First-principles data

compound	space group	case	theory	result
NbMo6	R-3m, rhombohedral	-	r²SCAN	cell parameter a 4.487 Å; c lattice constant 19.23 Å; ρ_calc 9.935 g/cm^3; mean distance to the closest neighbouring atom 2.722 Å; minimum nearest-neighbour distance 2.703 Å
ScHfSb	P4/nmm, tetragonal	Sc-site Mg (MgSc), 1 out of 8	r²SCAN	cell parameter a 4.229 Å; c lattice constant 7.688 Å; doped-site bond distance d_avg, averaged over the 5 nearest neighbours 3.032 Å; atomic volume change ΔΩ/Ω_0 0.332 %
Bi2S3O12	C2/c, monoclinic	S-site Se (SeS) (site 1 of 2), 1 out of 6	r²SCAN	cell parameter a 17.66 Å; unit-cell edge length b 6.813 Å; c lattice constant 8.391 Å; doped-site bond distance d_avg, averaged over the 4 nearest neighbours 1.648 Å; atomic volume change ΔΩ/Ω_0 1.995 %
wurtzite-stannite Cu2ZnGeS4	Pmn2_1, orthorhombic	Cu-site Ag (AgCu), 1 out of 8	r²SCAN	cell parameter a 7.435 Å; unit-cell edge length b 6.540 Å; c lattice constant 6.213 Å; doped-site bond distance d_avg, averaged over the 4 nearest neighbours 2.489 Å; atomic volume change ΔΩ/Ω_0 1.896 %
Au5InGe	P4/mmm	-	r²SCAN	cell parameter a 4.333 Å; c lattice constant 7.007 Å
In3NP2	I-4m2, tetragonal	In-site Ga (GaIn) (next to 2 N and 2 P), 1 out of 15	r²SCAN	cell parameter a 3.952 Å; c lattice constant 16.55 Å; doped-site bond distance d_avg, averaged over the 4 nearest neighbours 2.205 Å; atomic volume change ΔΩ/Ω_0 -1.753 %
LaCoO3	Pnma	Cl substituting for O (site 1 of 2), 4.17% Cl	PBEsol	cell parameter a 5.389 Å; unit-cell edge length b 7.703 Å; c lattice constant 5.439 Å; doped-site bond distance d_avg, averaged over the 2 nearest neighbours 2.147 Å; atomic volume change ΔΩ/Ω_0 4.132 %
LaIrO4	P2_1/c, monoclinic	-	r²SCAN	cell parameter a 7.625 Å; unit-cell edge length b 5.578 Å; c lattice constant 7.589 Å; ∠(a, c) of the conventional cell 101.5 degrees
Ba2Zn2Al	C2/m, monoclinic	Zn-site Ag (AgZn) (9-fold site), 1 out of 12	PBEsol	cell parameter a 11.34 Å; unit-cell edge length b 4.895 Å; c lattice constant 11.44 Å; doped-site bond distance d_avg, averaged over the 2 nearest neighbours 2.660 Å; atomic volume change ΔΩ/Ω_0 0.549 %
Pd3Cu3In2	Pmmm	Ag substituting for Pd (site 2 of 3), 1 in 12	r²SCAN	cell parameter a 3.983 Å; unit-cell edge length b 3.963 Å; c lattice constant 7.619 Å; doped-site bond distance d_avg, averaged over the 12 nearest neighbours 2.797 Å; atomic volume change ΔΩ/Ω_0 0.734 %
Ta2PTe7I2	P1, triclinic	close dopant pair	r2SCAN+D3(BJ)	cell parameter a 9.197 Å; unit-cell edge length b 9.251 Å; c lattice constant 9.660 Å; shortest P–P distance 2.164 Å
Pt2Ni2Cu2Al9	P-3m1, trigonal	Al-site Zn (ZnAl) (next to 6 Ni), 1 out of 27	r²SCAN	cell parameter a 4.136 Å; c lattice constant 14.99 Å; doped-site bond distance d_avg, averaged over the 6 nearest neighbours 2.519 Å; atomic volume change ΔΩ/Ω_0 0.049 %
Bi2Se3O10	C2/c, monoclinic	Se-site Te (TeSe) (4-fold site), 1 out of 6	r²SCAN	cell parameter a 16.14 Å; unit-cell edge length b 7.669 Å; c lattice constant 8.132 Å; doped-site bond distance d_avg, averaged over the 4 nearest neighbours 1.819 Å; atomic volume change ΔΩ/Ω_0 3.325 %
FePd8Cu2	C2/m	-	r²SCAN	cell parameter a 13.70 Å; unit-cell edge length b 3.898 Å; c lattice constant 6.084 Å; ρ_calc 11.01 g/cm^3; mean distance to the closest neighbouring atom 2.659 Å; ∠(a, c) of the conventional cell 106.3 degrees
Rb4Au2O	C2/m, monoclinic	-	HSE06	cell parameter a 13.40 Å; unit-cell edge length b 4.419 Å; c lattice constant 9.351 Å; ρ_calc 5.126 g/cm^3; mean distance to the closest neighbouring atom 2.867 Å; ∠(a, c) of the conventional cell 118.4 degrees
Heusler MnCo2Si	Fm-3m, cubic	Mn-site In (InMn), 1 out of 8	r²SCAN	cell parameter a 5.623 Å; doped-site bond distance d_avg, averaged over the 8 nearest neighbours 2.498 Å; atomic volume change ΔΩ/Ω_0 2.090 %